Simulation summary

We ran r2SCAN+rVV10, for the best-conducting or the mean polarisation on S1 Sb4 Sc5 (R-3m, No. 166) (remark: above a zero of ε1 at 0.72 eV that is too damped to count) and found that its energy ħω_pl of the lowest plasma resonance (highest-conductivity or mean polarisation) is 16.32 eV. When Cu1 Mn2 O12 P3 (P-1, No. 2) is calculated with r2SCAN meta-GGA, the B0 is 72 GPa. We ran r2SCAN meta-GGA on As1 La1 Te1 (Pnma, No. 62) and found that its e-ph coupling parameter for 0.1 excess electrons per atom using the r²SCAN functional is 0.34, its logarithmic average phonon frequency ω_log at a doping of 0.1 electrons per atom in r2SCAN is 10.3 meV, its r2SCAN superconducting transition temperature from anisotropic theory with 0.1 added electrons per atom is 0.3 K and its SC transition temperature (r2SCAN, electron-doped, 0.1 e⁻/atom) is 0.2 K. We ran r2SCAN meta-GGA on C2 Th1 U1 (R-3m, No. 166) and found that its B0 is 144 GPa. We ran perturbation theory (r2SCAN) on Al1 K1 Te2 (I4/mcm, No. 140) and found that its ε∞ used in AMSET is 5.7. When Se4 Ti3 (C2/m, No. 12) is calculated with r2SCAN meta-GGA, the B0 is 68 GPa. We ran r2SCAN meta-GGA on the (021) surface of Sr2Ag5Cd5 (Pmmm) and found that its surface formation energy is 0.8 J/m2. We ran derived from displacements and Berry phases for the dielectric response (r2SCAN+U) on Ca1 Fe1 La1 O6 Ta1 (Pc, No. 7) and found that its average frequency ω_avg of the polar lattice vibrations is 196 1/cm. We ran r2SCAN meta-GGA on the (10-13) surface of ScHf (P-6m2) and found that its surface formation energy is 1.7 J/m2. We ran r2SCAN meta-GGA on Ag1 In1 Mg1 Se3 (C2221, No. 20) and found that its shear modulus G is 15 GPa and its Young's modulus is 41 GPa. Experimentally, WSe2 (P63/mmc) has a formation enthalpy of -185.5 kJ/mol (powder, 298.15 K, fluorine combustion calorimetry). We ran r2SCAN+D4 on 2H-tungsten(IV) selenide and found that its E_form is -0.6 eV atom⁻¹. When the (11-2) surface plane of Al3 Ho2 Si2 (C2/m, No. 12) is calculated with r2SCAN meta-GGA, the work function is 3.9 eV. When CaMn4O8 (P21/c) is calculated with r2SCAN+U, the net magnetization is 0.0 μB per atom. We ran r2SCAN meta-GGA on the (111) surface of PbFCl-type LaSeF (P4/nmm) and found that its surface formation energy is 0.6 J/m2. When Al2 O6 W1 (P-31m, No. 162) is calculated with r2SCAN meta-GGA, the shear modulus G is 185 GPa and the Young's modulus is 452 GPa. We ran r2SCAN meta-GGA on S1 Sb1 Sc2 (R-3m, No. 166) and found that its shear modulus G is 53 GPa and its Young's modulus is 131 GPa. When Sc2 Sn1 Te4 (C2/m, No. 12) is calculated with Boltzmann equation in r2SCAN, the wave-like tunneling fraction of the lattice thermal conductivity at 300 K from the Boltzmann transport equation with r2SCAN is 11.39 %, the ratio of maximum to minimum directional lattice thermal conductivity at 300 K from the Boltzmann transport equation with the r2SCAN functional is 1.65, the κ_lat along the lowest-conductivity axis (T = 300 K, BTE, r²SCAN) is 0.85 W/m-K, the ⟨Γ/ω⟩ (phonon BTE, r2SCAN, 300 K) is 3.68 %, the mean κ_lat at T = 300 K obtained by solving the phonon Boltzmann equation with r2SCAN force constants is 1.10 W/m-K and the direction-averaged κL (r2SCAN, 300 K, 50 nm grains) is 0.8 W/m-K. We ran r2SCAN meta-GGA on alpha-Y2TiO5 and found that its shear modulus G is 72 GPa and its Young's modulus is 185 GPa. We ran Boltzmann equation in r2SCAN on Ba2 H6 Mg1 (P-3m1, No. 164) and found that its wave-like tunneling fraction of the lattice thermal conductivity at 300 K from the Boltzmann transport equation with r2SCAN is 4.13 %, its ratio of maximum to minimum directional lattice thermal conductivity at 300 K from the Boltzmann transport equation with the r2SCAN functional is 1.26, its lattice thermal conductivity along the least conductive direction at 300 K (r2SCAN) is 4.96 W/m-K, its ⟨Γ/ω⟩ (phonon BTE, r2SCAN, 300 K) is 3.32 % and its mean κ_lat at T = 300 K obtained by solving the phonon Boltzmann equation with r2SCAN force constants is 5.38 W/m-K. We ran a fit to the RPA's screening (on r2SCAN's bands) on calcium tantalum gallium silicate (P321, No. 150) and found that its range-separation parameter μ is 1.41 Å⁻¹. When the (201) surface plane of N3 Sc2 Ti2 (C2/m, No. 12) is calculated with r2SCAN meta-GGA, the work function is 3.4 eV. When Ga4 V5 Zn1 (P4/mmm, No. 123) is calculated with r2SCAN meta-GGA, the shear modulus G is 55 GPa and the Young's modulus is 143 GPa. We ran r2SCAN+rVV10 on Ag3 Ba1 In3 (Pmmn, No. 59) and found that its ρ is 7.90 g cm⁻³, its formation energy with respect to competing phases is 28 meV/atom, its cohesive energy is 3.11 eV atom⁻¹ and its electronic density of states at the Fermi level N(EF) is 0.37 per eV per atom. We ran vdW-DF3-opt2 on Ti2NCl2 (P-3m1) and found that its ρ is 4.00 g cm⁻³, its formation energy with respect to competing phases is -42 meV/atom and its electronic density of states at the Fermi level N(EF) is 0.32 per eV per atom.